Calculated properties

[scalar-relativistic PBE0] isolated neutral Mg–Ba atom pair, most stable electronic state found, E = 0 for the dissociated atoms (remark: not checked against measurements): interaction energy (1.1 Å apart) = 89.52 eV, interaction energy (1.2 Å apart) = 65.51 eV, interaction energy (1.3 Å apart) = 48.01 eV, interaction energy (1.4 Å apart) = 34.92 eV, interaction energy (1.5 Å apart) = 25.35 eV, interaction energy (1.6 Å apart) = 18.45 eV
[scalar-relativistic LDA] an isolated pair of neutral Cu and Xe atoms, lowest electronic state found, relative to the separate atoms (remark: not checked against measurements): interaction energy (0.7 Å apart) = 727.5 eV, interaction energy (0.8 Å apart) = 438.7 eV, interaction energy (0.9 Å apart) = 264.6 eV, interaction energy (1 Å apart) = 161.6 eV, interaction energy (1.1 Å apart) = 100.7 eV, interaction energy (1.2 Å apart) = 63.97 eV
[scalar-relativistic CCSD(T)] pair of neutral Cr atoms in vacuum, most stable electronic state found, E = 0 for the dissociated atoms (remark: not checked against measurements; less sure, as one determinant describes the pair poorly): interaction energy (1.2 Å apart) = 12.09 eV, interaction energy (1.3 Å apart) = 5.039 eV, interaction energy (1.4 Å apart) = 2.008 eV
[scalar-relativistic CCSD(T)] isolated neutral Mn–Os atom pair, most stable electronic state found, E = 0 for the dissociated atoms (remark: not checked against measurements): interaction energy (0.3 Å apart) = 10441.3 eV, interaction energy (0.35 Å apart) = 6932.9 eV
[scalar-relativistic Hartree-Fock] isolated neutral N–Tc atom pair, most stable electronic state found, E = 0 for the dissociated atoms (remark: not checked against measurements): interaction energy (0.15 Å apart) = 9899.7 eV, interaction energy (0.2 Å apart) = 5839.5 eV, interaction energy (0.25 Å apart) = 3691.4 eV, interaction energy (0.3 Å apart) = 2418.3 eV, interaction energy (0.35 Å apart) = 1642.0 eV, interaction energy (0.4 Å apart) = 1154.9 eV
[scalar-relativistic PBE0] isolated neutral Ar–Au atom pair, most stable electronic state found, E = 0 for the dissociated atoms (remark: not checked against measurements): interaction energy (2.2 Å apart) = 1.074 eV, interaction energy (2.4 Å apart) = 0.537 eV, interaction energy (2.6 Å apart) = 0.277 eV, interaction energy (2.8 Å apart) = 0.140 eV, interaction energy (3 Å apart) = 0.067 eV
[scalar-relativistic r²SCAN] an isolated pair of neutral H and O atoms, lowest electronic state found, relative to the separate atoms (remark: not checked against measurements): interaction energy (0.05 Å apart) = 1738.0 eV, interaction energy (0.07 Å apart) = 1125.7 eV, interaction energy (0.1 Å apart) = 690.5 eV, interaction energy (0.125 Å apart) = 498.7 eV, interaction energy (0.15 Å apart) = 375.9 eV, interaction energy (0.2 Å apart) = 229.4 eV
[scalar-relativistic MP2] an isolated pair of neutral V and In atoms, lowest electronic state found, relative to the separate atoms (remark: not checked against measurements; less sure, as one determinant describes the pair poorly): interaction energy (1.6 Å apart) = 13.24 eV
[scalar-relativistic Hartree-Fock] isolated neutral Mg–Sb atom pair, most stable electronic state found, E = 0 for the dissociated atoms (remark: not checked against measurements): interaction energy (2 Å apart) = 3.626 eV, interaction energy (2.2 Å apart) = 1.718 eV, interaction energy (2.4 Å apart) = 0.561 eV, interaction energy (2.6 Å apart) = 0.045 eV
[scalar-relativistic MP2] isolated neutral Ir–Pt atom pair, most stable electronic state found, E = 0 for the dissociated atoms (remark: not checked against measurements; lacks spin-orbit coupling, which matters here; less sure, as one determinant describes the pair poorly): interaction energy (2 Å apart) = -2.494 eV, interaction energy (2.2 Å apart) = -3.097 eV
[scalar-relativistic ωB97M-V] isolated neutral He–Au atom pair, most stable electronic state found, E = 0 for the dissociated atoms (remark: not checked against measurements): interaction energy (1.4 Å apart) = 3.387 eV, interaction energy (1.5 Å apart) = 2.315 eV, interaction energy (1.6 Å apart) = 1.632 eV, interaction energy (1.8 Å apart) = 0.872 eV, interaction energy (2 Å apart) = 0.489 eV, interaction energy (2.2 Å apart) = 0.274 eV
[scalar-relativistic Hartree-Fock] isolated neutral K–Tl atom pair, most stable electronic state found, E = 0 for the dissociated atoms (remark: not checked against measurements; lacks spin-orbit coupling, which matters here): interaction energy (1.6 Å apart) = 21.78 eV, interaction energy (1.8 Å apart) = 11.60 eV, interaction energy (2 Å apart) = 6.313 eV, interaction energy (2.2 Å apart) = 3.466 eV, interaction energy (2.4 Å apart) = 1.909 eV, interaction energy (2.6 Å apart) = 1.072 eV
[scalar-relativistic Hartree-Fock] isolated neutral Ti–Ir atom pair, most stable electronic state found, E = 0 for the dissociated atoms (remark: not checked against measurements; lacks spin-orbit coupling, which matters here): interaction energy (1.6 Å apart) = 6.875 eV, interaction energy (1.8 Å apart) = 2.941 eV
[scalar-relativistic LDA] an isolated pair of neutral Sb and Bi atoms, lowest electronic state found, relative to the separate atoms (remark: not checked against measurements; lacks spin-orbit coupling, which matters here): interaction energy (2 Å apart) = 1.113 eV, interaction energy (2.2 Å apart) = -2.510 eV, interaction energy (2.4 Å apart) = -3.835 eV
[scalar-relativistic LDA] isolated neutral As–Hg atom pair, most stable electronic state found, E = 0 for the dissociated atoms (remark: not checked against measurements): interaction energy (1.4 Å apart) = 34.12 eV, interaction energy (1.5 Å apart) = 21.48 eV, interaction energy (1.6 Å apart) = 13.34 eV, interaction energy (1.8 Å apart) = 4.707 eV, interaction energy (2 Å apart) = 1.253 eV, interaction energy (2.2 Å apart) = 0.057 eV
[scalar-relativistic LDA] isolated neutral Cl–I atom pair, most stable electronic state found, E = 0 for the dissociated atoms (remark: not checked against measurements): interaction energy (2 Å apart) = -2.089 eV, interaction energy (2.2 Å apart) = -3.199 eV
[scalar-relativistic ωB97M-V] isolated neutral Si–Kr atom pair, most stable electronic state found, E = 0 for the dissociated atoms (remark: not checked against measurements): interaction energy (1.1 Å apart) = 73.58 eV, interaction energy (1.2 Å apart) = 50.47 eV, interaction energy (1.3 Å apart) = 34.34 eV, interaction energy (1.4 Å apart) = 23.27 eV, interaction energy (1.5 Å apart) = 15.75 eV, interaction energy (1.6 Å apart) = 10.68 eV
[scalar-relativistic MP2] isolated neutral N–Cr atom pair, most stable electronic state found, E = 0 for the dissociated atoms (remark: not checked against measurements): interaction energy (1.4 Å apart) = -2.391 eV
[scalar-relativistic CCSD(T)] an isolated pair of neutral As and Ir atoms, lowest electronic state found, relative to the separate atoms (remark: not checked against measurements): interaction energy (0.5 Å apart) = 3017.4 eV, interaction energy (0.6 Å apart) = 1574.6 eV, interaction energy (0.7 Å apart) = 875.5 eV, interaction energy (0.8 Å apart) = 518.3 eV, interaction energy (0.9 Å apart) = 318.6 eV
[scalar-relativistic CCSD(T)] isolated neutral Li–Se atom pair, most stable electronic state found, E = 0 for the dissociated atoms (remark: not checked against measurements): interaction energy (1.4 Å apart) = 3.638 eV, interaction energy (1.5 Å apart) = 1.620 eV, interaction energy (1.6 Å apart) = 0.211 eV, interaction energy (1.8 Å apart) = -1.567 eV, interaction energy (2 Å apart) = -2.520 eV
[scalar-relativistic CCSD(T)] isolated neutral Cs–Os atom pair, most stable electronic state found, E = 0 for the dissociated atoms (remark: not checked against measurements; less sure, as one determinant describes the pair poorly): interaction energy (1 Å apart) = 335.6 eV
[scalar-relativistic r²SCAN] isolated neutral Y–Sb atom pair, most stable electronic state found, E = 0 for the dissociated atoms (remark: not checked against measurements): interaction energy (1.3 Å apart) = 76.52 eV, interaction energy (1.4 Å apart) = 52.17 eV, interaction energy (1.5 Å apart) = 35.52 eV, interaction energy (1.6 Å apart) = 24.18 eV, interaction energy (1.8 Å apart) = 10.47 eV, interaction energy (2 Å apart) = 3.271 eV
[scalar-relativistic PBE0] an isolated pair of neutral Rb and Y atoms, lowest electronic state found, relative to the separate atoms (remark: not checked against measurements): interaction energy (0.3 Å apart) = 9108.6 eV, interaction energy (0.35 Å apart) = 6086.4 eV, interaction energy (0.4 Å apart) = 4243.3 eV, interaction energy (0.45 Å apart) = 3095.0 eV, interaction energy (0.5 Å apart) = 2258.6 eV, interaction energy (0.6 Å apart) = 1216.7 eV
[scalar-relativistic CCSD(T)] isolated neutral Br–Pb atom pair, most stable electronic state found, E = 0 for the dissociated atoms (remark: not checked against measurements; lacks spin-orbit coupling, which matters here): interaction energy (1.8 Å apart) = 7.103 eV, interaction energy (2 Å apart) = 0.935 eV, interaction energy (2.2 Å apart) = -1.861 eV, interaction energy (2.4 Å apart) = -2.974 eV
[scalar-relativistic PBE0] isolated neutral Na–Al atom pair, most stable electronic state found, E = 0 for the dissociated atoms (remark: not checked against measurements): interaction energy (1.4 Å apart) = 9.053 eV, interaction energy (1.5 Å apart) = 6.816 eV, interaction energy (1.6 Å apart) = 5.161 eV, interaction energy (1.8 Å apart) = 2.914 eV, interaction energy (2 Å apart) = 1.504 eV, interaction energy (2.2 Å apart) = 0.468 eV
[scalar-relativistic Hartree-Fock] isolated neutral Cu–Y atom pair, most stable electronic state found, E = 0 for the dissociated atoms (remark: not checked against measurements): interaction energy (2 Å apart) = 2.702 eV, interaction energy (2.2 Å apart) = 1.386 eV
[scalar-relativistic LDA] an isolated pair of neutral Co and Rb atoms, lowest electronic state found, relative to the separate atoms (remark: not checked against measurements): interaction energy (0.6 Å apart) = 898.3 eV, interaction energy (0.7 Å apart) = 523.4 eV, interaction energy (0.8 Å apart) = 295.3 eV, interaction energy (0.9 Å apart) = 170.0 eV, interaction energy (1 Å apart) = 101.0 eV, interaction energy (1.1 Å apart) = 61.24 eV
[scalar-relativistic Hartree-Fock] isolated neutral Sc–Ta atom pair, most stable electronic state found, E = 0 for the dissociated atoms (remark: not checked against measurements): interaction energy (0.7 Å apart) = 627.7 eV, interaction energy (0.8 Å apart) = 372.5 eV, interaction energy (0.9 Å apart) = 227.7 eV
[scalar-relativistic PBE0] an isolated pair of neutral Pt atoms, lowest electronic state found, relative to the separate atoms (remark: not checked against measurements; lacks spin-orbit coupling, which matters here): interaction energy (1.2 Å apart) = 126.9 eV, interaction energy (1.3 Å apart) = 80.25 eV, interaction energy (1.4 Å apart) = 49.29 eV, interaction energy (1.5 Å apart) = 29.64 eV, interaction energy (1.6 Å apart) = 17.10 eV, interaction energy (1.8 Å apart) = 3.960 eV
[scalar-relativistic r²SCAN] isolated neutral S–Fe atom pair, most stable electronic state found, E = 0 for the dissociated atoms (remark: not checked against measurements): interaction energy (0.2 Å apart) = 7956.7 eV, interaction energy (0.25 Å apart) = 5037.9 eV, interaction energy (0.3 Å apart) = 3292.2 eV, interaction energy (0.35 Å apart) = 2235.6 eV, interaction energy (0.4 Å apart) = 1560.9 eV, interaction energy (0.45 Å apart) = 1117.6 eV
[scalar-relativistic r²SCAN] isolated neutral K–Ru atom pair, most stable electronic state found, E = 0 for the dissociated atoms (remark: not checked against measurements): interaction energy (0.25 Å apart) = 8844.6 eV, interaction energy (0.3 Å apart) = 5878.6 eV, interaction energy (0.35 Å apart) = 4044.1 eV, interaction energy (0.4 Å apart) = 2804.8 eV, interaction energy (0.45 Å apart) = 2012.4 eV, interaction energy (0.5 Å apart) = 1484.3 eV
[scalar-relativistic PBE0] isolated neutral I–Os atom pair, most stable electronic state found, E = 0 for the dissociated atoms (remark: not checked against measurements; lacks spin-orbit coupling, which matters here): interaction energy (2 Å apart) = 0.622 eV, interaction energy (2.2 Å apart) = -1.867 eV, interaction energy (2.4 Å apart) = -2.553 eV